| compound | symmetry | case | functional | remark | result | measured |
|---|---|---|---|---|---|---|
| ordered PbS0.75Se0.25 | Pmmn | - | r²SCAN | - | calculated electronic band gap 0.68 eV | - |
| La2NTe | P4/nmm | (001) surface, 9.3 Å film | rMS-RPBEl | doubtful: it includes the strain energy of another functional's geometry | E_surf 0.25 J m-2 | - |
| SrFeCr2O8 | P-3m1 | V(O) (q = 0) (1-fold site), 36-atom cell | r²SCAN | - | average nearest-neighbor outward relaxation at the defect site 0.465 Å; largest displacement of a host atom 0.465 Å | - |
| CuAuF5 | C2/c | - | HSE12s | - | calculated largest spacing between adjacent energy levels near the Fermi level 4.605 eV; calculated E_LUMO − E_HOMO 4.605 eV; maximum spin magnetic moment on a single atom 0.878 Bohr magnetons | - |
| Cu2SnCl6 | - | V(Sn) (q = 0) in a sheet, 36-atom cell | LDA | - | vacuum work function 6.66 eV | - |
| Ti2V3Ir | R-3m | - | r²SCAN | - | lattice parameter a 4.978 Å; c-axis length 12.45 Å; density 8.217 g cm⁻³; average nearest-neighbor distance 2.638 Å; mean Ti–neighbor distance (16 nearest neighbors) 2.972 Å | - |
| gamma-titanium aluminide | P4/mmm | Sn(Ti), 1 in 16 | HSE06 | doubtful: it includes the strain energy of another functional's geometry | substitutional energy 0.89 eV | - |
| CsK2Cl3 | Immm | - | PBEsol | - | θD from elastic constants 183.2 K | - |
| Na4MgSiGeSe6 | P1 | - | SevenNet-l3i5 (machine-learned potential) | - | bulk elastic modulus 26 GPa | - |
| L12 MnPt3 | - | Ta(Mn), 1 in 8 | PBEsol+DMFT | - | largest screened d-shell local moment in the paramagnetic phase 3.936 Bohr magnetons; maximum equal-time d-shell moment 4.040 Bohr magnetons | - |
| VPt8 | I4/mmm | (110) surface, 11.7 Å film | HSE06 | - | calculated electronic band gap 0.00 eV | - |
| Mo2Ir5Pt | Amm2 | - | r²SCAN | - | lattice parameter a 4.406 Å; unit cell dimension b 5.525 Å; c-axis length 9.537 Å | - |
| Cu2Al3 | P-3m1 | vanadium-for-Al substitution (11-fold site), 1 in 18 | optB86b-vdW | doubtful: it includes the strain energy of another functional's geometry | substitutional energy 0.77 eV | - |
| Ag5F4Br | I4/m | (100) surface, 3.9 Å film | WC | - | E_vac − E_VBM 5.57 eV | - |
| Ba2LaRuO6 | P-1 | Si(Ru), 1 in 4 | r²SCAN | not the ground state | net μ_spin per cell 8 Bohr magnetons; maximum spin magnetic moment on a single atom 1.699 Bohr magnetons | - |
| LiTlHgTe2 | C2/m | (001) surface, 9.1 Å film | HISS | - | calculated electronic band gap 2.11 eV | - |
| ScPdNiSi3 | C2/m | Pt(Pd), 1 in 8 | HSE06 | - | D(E) averaged from about 0.4 eV below to about 0.4 eV above EF 0.287 states/eV per atom | - |
| Hf4ZrC5 | I4/mmm | (110) surface, 9.2 Å film | r²SCAN | - | D(E) averaged from about 0.2 eV below to about 0.2 eV above EF 0.134 states/eV per atom | - |
| ZrPt2Se5Te | Cm | - | rVV10 | without LO-TO splitting | highest phonon wavenumber at q = 0 (without LO–TO splitting) 248 cm⁻¹ | - |
| V3PdN | R-3m | O(N), 1 in 7 | HSE06 | - | substitutional energy -0.88 eV | - |
| HfTi2N2 | Immm | (010) surface, 8.2 Å film | r²SCAN | - | D(E) averaged from about 0.2 eV below to about 0.2 eV above EF 0.508 states/eV per atom | - |
| AuAsTe | Pca21 | sheet, 1 layer | HISS | - | E_vac − E_CBM 3.99 eV | - |
| MgCuP | P63mc | - | LDA | - | calculated Eg (direct) 0.310 eV | - |
| In3Al2As4Sb | Imm2 | (010) surface, 8.5 Å film | PET-OMAD-S (machine-learned potential) | - | E_surf 0.57 J m-2 | - |
| LiZn2GaO4 | I-42m | Ag(Zn), 1 in 8 | HSE06 | - | net μ_spin per cell 1 Bohr magnetons; maximum spin magnetic moment on a single atom 0.284 Bohr magnetons | - |
| TiW2 | I4/mmm | (001) surface, 19.0 Å film | WC | - | D(E) averaged from about 0.2 eV below to about 0.2 eV above EF 1.102 states/eV per atom | - |
| Rh2ZnGe | P4/mmm | (110) surface, 4.2 Å film | HSEsol | - | D(E) averaged from about 0.2 eV below to about 0.2 eV above EF 0.477 states/eV per atom | - |
| Cu2CdSiS4 | I-42m | - | HISS | - | calculated Eg (direct) 2.875 eV; harmonic mean of the directional hole effective masses 0.612 m₀ | Cu2CdSiS4 (orthorhombic, Pmn21): band gap 2.45 eV |
| Zr3GeO8 | I-42m | Er(Zr) (4-fold site), 1 in 12 | AM05+U | doubtful | net μ_spin per cell 2.143 Bohr magnetons; maximum spin magnetic moment on a single atom 2.960 Bohr magnetons | - |
| Ti2VO6 | P42/mnm | - | LDA | - | maximum spin magnetic moment on a single atom 0.898 Bohr magnetons | - |
| RbAuC2 | P4/mmm | - | PBEsol | - | volume per atom 25.7 Å3/atom | - |
| HfTaFe4 | P-3m1 | Ta(Fe) (q = 0) (site 3 of 3), 36-atom cell | r²SCAN | - | average nearest-neighbor outward relaxation at the defect site 0.055 Å; largest displacement of a host atom 0.089 Å | - |